(11-20)-oriented W2MoN3 surface in P-6m2, no. 187, 8.5 Å thick film by DFT-PBEsol → density of states within about 0.2 eV of the Fermi level 0.531 states/eV per atom
Ga2AlAs3 in Cc, no. 9, neutral aluminum self-interstitial (Al_{i}), supercell size: 48 atoms, reference: pure elements by optPBE-vdW (remark: doubtful: it includes the strain energy of another functional's geometry) → formation energy 3.01 eV
TaNb3Mn2In2 in I4/mmm, no. 139 by MACE-MPA-0 (machine-learned potential) → shear modulus (Hill average) 32.15 GPa, Young's modulus (Hill average) 88.96 GPa, highest zone-centre vibration of the computed cell 254.8 cm⁻¹, energy of mixing from Nb2MnIn and Ta2MnIn in the P4/mmm structure -0.840 meV/atom, Poisson's ratio (Hill average) 0.384, longitudinal speed of sound in a polycrystal 4.216 km/s
Sc2Se3 in R-3m, sheet, 3 layers by DFT (LDA) → electron affinity 5.19 eV
Sn5GeSe6 in C2/m, no. 12, neutral antisite tin on the selenium sublattice (Sn_{Se}) (site 1 of 2), simulation box of 36 atoms by DFT-HSE06 → calculated gap between filled and empty levels 0.000 eV, largest spin moment on one atom 0.000 μB
Pb3CdSSe3, neutral antisite lead on the cadmium sublattice (Pb_{Cd}) in a sheet, simulation box of 32 atoms by DFT-r2SCAN (remark: doubtful) → electron affinity 3.15 eV
Zn2SiO4 in I-42m, no. 121 by BEEF-vdW → lowest optical phonon at the zone centre (negative if imaginary) 139.9 cm⁻¹
VCl3 in P-31m, no. 162, nanosheet, 1-layer by DFT-r2SCAN → ionization potential 6.64 eV
TaNbP2 in Pc, neutral P vacancy (next to 1 Nb and 5 Ta), 32-atom cell, from the pure elements by DFT (LDA) (remark: doubtful: it includes the strain energy of another functional's geometry) → formation energy 4.86 eV
ZrTiSe2Te2, nanosheet by DFT-PBEsol → work function 5.03 eV
Na2MnBr2Cl2 in Pmm2, no. 25 by DFT-r2SCAN → density 2.979 g/cm³, mean distance to the nearest neighbour 2.671 Å, lattice constant a 3.913 Å, lattice constant b 11.46 Å, lattice constant c 8.245 Å, mean distance from Na to its 6 nearest neighbours 2.863 Å
(100)-oriented MnCo4Ni4 surface in I4/mmm, no. 139, 7.4 Å thick film by DFT-PBEsol → net magnetic moment 1.40 μB per atom
CsLiHgF6 in P312, no. 149, neutral hydrogen interstitial (H_{i}), simulation box of 27 atoms by HSE12s (remark: doubtful: the cells may differ in a second way, such as a distortion that only some of them made, so their differences needn't come from the stated change) → density of states within about 0.4 eV of the Fermi level 0.290 states/eV per atom
Nb2NiSi2 in C2/m, no. 12 by DFT-r2SCAN → elastic Debye temperature 599.5 K
Li2MgBr4 in Cmmm, Bi substituting for Mg, 1 in 8 by DFT-PBEsol → net spin moment of the cell 1 μB
Fe4Pt3Ni in P4/mmm, no. 123 by DFT-r2SCAN → density of states within about 0.2 eV of the Fermi level 0.676 states/eV per atom, spin polarisation near the Fermi level -59.83 %, shear modulus (Hill average) 83.55 GPa, Young's modulus (Hill average) 221.1 GPa, elastic constant C11 365.7 GPa, elastic constant C12 93.63 GPa